| Compound | Space group | System | Theory | Remark | Energy of substitution [eV] |
|---|---|---|---|---|---|
| filled skutterudite SrPt4Ge12 | - | Si incorporated on the Ge sublattice, 1 in 24 | r²SCAN+SOC | doubtful: it includes the strain energy of another functional's geometry | 0.0 |
| HHgOF | P212121 | Cd incorporated on the Hg sublattice, 1 in 8 | r²SCAN+D3(BJ) | - | -2.2 |
| WZn6 | Fm-3m | Mo incorporated on the W sublattice, 1 in 4 | r²SCAN | - | -0.5 |
| NbW3S6Te2 | P3m1 | Cl incorporated on the S sublattice (site 2 of 6), 1 in 18 | MACE-MPA-0 (machine-learned potential) | doubtful: it includes the strain energy of another functional's geometry | 0.8 |
| Sr2Rh5Sb4 | Fmmm | Bi incorporated on the Sb sublattice, 1 in 12 | LDA | doubtful: it includes the strain energy of another functional's geometry | 0.8 |
| rock-salt InAs | Fm-3m | Co substituting for In, 1 in 27 | r²SCAN | doubtful | 1.2 |
| HfSn3S2Se6 | Pm | As incorporated on the S sublattice (next to 1 Hf and 2 Sn), 1 in 4 | r²SCAN+rVV10 | - | 2.1 |
| Mg2Pt9Ag | P4/mmm | Sn incorporated on the Mg sublattice, 1 in 8 | r²SCAN+SOC | doubtful: it includes the strain energy of another functional's geometry | 1.2 |
| PdSe2 | Pa-3 | Mn incorporated on the Pd sublattice, 1 in 8 | PET-OMat-S (machine-learned potential) | - | -0.3 |
| Bi2S3O12 | C2/c | Se incorporated on the S sublattice (site 1 of 2), 1 in 6 | HSE | doubtful: it includes the strain energy of another functional's geometry | 3.4 |
| Zr3Mo3N4 | R32 | vanadium incorporated on the Zr sublattice, 1 in 12 | r²SCAN | - | 1.1 |
| chalcopyrite ZnGeAs2 | - | Si incorporated on the Ge sublattice, 1 in 10 | GGA-PBEsol | - | -0.2 |
| Cs2PoAt6 | Fm-3m | Al incorporated on the Po sublattice, 1 in 4 | r²SCAN | - | -0.5 |
| Sr3TaAl2O9 | P-3m1 | Ba substituting for Sr (site 2 of 2), 1 in 9 | HSE | - | 0.5 |
| Ta2Nb4As3P3 | Cm | W incorporated on the Nb sublattice (site 1 of 4), 1 in 12 | r²SCAN+SOC | doubtful: it includes the strain energy of another functional's geometry | 1.5 |
| CaSb | P-62m | Cd incorporated on the Sb sublattice (site 2 of 2), 1 in 18 | r²SCAN | doubtful | 1.1 |
| CuMoO4-III | - | As incorporated on the Cu sublattice, 1 in 4 | GGA-PBEsol | not the ground state | -1.2 |
| cubic Gd2O3 | - | P incorporated on the O sublattice, 1 in 24 | HSE | - | 6.8 |
| CdAs2 | I4122 | Mo substituting for Cd, 1 in 16 | SCAN+rVV10 | doubtful: it includes the strain energy of another functional's geometry | 2.7 |
| HfTiMoSi6 | P2 | Ag substituting for Ti, 1 in 4 | GGA-PBEsol | - | 3.7 |
| ordered In0.75Ga0.25P | P-4m2 | B incorporated on the Ga sublattice, 1 in 4 | MACE-MPA-0+D3(BJ) (machine-learned potential) | - | 1.9 |
| CuGaTe2 | P3m1 | As incorporated on the Te sublattice (next to 3 Cu and 1 Ga), 1 in 18 | SevenNet-0 (machine-learned potential) | - | 0.6 |
| Ca2La2Ru | P2/m | Ir substituting for Ru, 1 in 6 | HSE | doubtful: it includes the strain energy of another functional's geometry | -1.0 |
| RuPt2Al4 | R-3m | Co substituting for Pt, 1 in 8 | BEEF-vdW | doubtful: it includes the strain energy of another functional's geometry | 1.6 |